First-principles data

- La3YAl4O12 (Im-3m): PBE density 6.158 g/cm³, mean distance to the nearest neighbour 2.049 Å, lattice constant a 7.574 Å, mean distance from La to its 12 nearest neighbours 2.686 Å, mean distance from Y to its 12 nearest neighbours 2.654 Å
- hexagonal nickel molybdenum phosphide NiMoP$_{2}$ (P6$_{3}$/mmc), molybdenum-site tungsten (WMo), 1 in 8: LDA density of states within about 0.4 eV of the Fermi level 0.343 states/eV per atom
- W$_{2}$MoS$_{3}$Se$_{3}$, nanosheet: PBEsol lattice constant a 3.208 Å, lattice constant b 16.64 Å, mean distance to the nearest neighbour 2.433 Å, height between the outermost atoms 3.422 Å, mean distance from S to its 3 nearest neighbours 2.396 Å
- orthorhombic W$_{2}$Co$_{2}$BP (010) (Pmn2$_{1}$), 11.7 Å film: MACE-MPA-0 (machine-learned potential) surface energy 2.67 J/m²
- CdMnCl4 (P2/m), sheet, 2 layers: rev-vdW-DF2 cleavage energy 0.20 J/m²
- tetragonal germanium(IV) oxide (100), 4.5 Å film: SevenNet-l3i5 (machine-learned potential) surface energy 0.75 J/m²
- cubic indium mononitride (110), 14.1 Å film: PBEsol electron affinity 4.94 eV; vs experimental value: InN (P63mc): electron affinity = 5.8 eV (approximate value)
- tetragonal magnesium tin cadmium selenide Mg$_{2}$SnCdSe$_{4}$ (P4/mmm), selenium-site chlorine (ClSe) (next to 4 Cd and 2 Mg), 6.25% Cl: PBEsol lattice constant a 4.019 Å, lattice constant c 11.24 Å, mean distance from the doped site to its 6 nearest neighbours 2.889 Å, change in volume per atom 0.390 %
- orthorhombic ordered AgCl$_{0.6}$Br$_{0.4}$ (Immm): PBEsol density 6.298 g/cm³, mean distance to the nearest neighbour 2.730 Å, lattice constant a 3.922 Å, lattice constant b 5.552 Å, lattice constant c 19.51 Å, mean distance from Br to its 6 nearest neighbours 2.815 Å
- monoclinic Cs$_{2}$Mg$_{2}$Br$_{3}$I$_{3}$ (Pm), iodine-site tellurium (TeI) (site 1 of 3), 16.7% Te: HSE06 (remark: doubtful) net spin moment of the cell 0.000 μB, largest spin moment on one atom 0.000 μB
- InGaSeTe (R3m): PET-OMat-S+D3(BJ) (machine-learned potential) elastic constant C44 11.76 GPa, Poisson's ratio (Hill average) 0.248
- monoclinic MgGeO$_{3}$ (magnesium metagermanate) (C2/m): rigid-ion Morse (force field) lowest optical phonon at the zone centre (negative if imaginary) 112.6 cm⁻¹
- orthorhombic LiSi$_{2}$N$_{3}$ (110) (Cmc2$_{1}$), 13.8 Å film: r²SCAN surface energy 1.88 J/m²
- rhombohedral aluminum indium oxide AlInO$_{3}$ (R3c), neutral oxygen interstitial (O$_\text{i}$), 40-atom cell, from the pure elements: PBE formation energy 2.75 eV
- tetragonal barium gallium bismuth oxide Ba$_{6}$GaBiO$_{2}$ (P4/mmm): SevenNet-l3i5 (machine-learned potential) shear modulus (Hill average) 12.54 GPa, Young's modulus (Hill average) 32.94 GPa, elastic constant C11 47.05 GPa, elastic constant C12 21.14 GPa, elastic constant C13 20.78 GPa, elastic constant C33 45.34 GPa
- fergusonite yttrium orthoniobate (110), 9.5 Å film: PBE electron affinity 1.86 eV